Computed values

## GeSb4Se4 (P-3m1)
HSE results
remark: without spin-orbit coupling
calculated band-gap energy: 0.00 eV

## α-GaTe
HSE results
calculated band-gap energy: 1.68 eV
expt.: band gap 1.66 eV (layered, 300 K)

## Ca2Sn3O8 (#12)
r²SCAN results
calculated band-gap energy: 3.28 eV

## AgMg2AlS4 (I-42m)
HSE results
calculated band-gap energy: 3.52 eV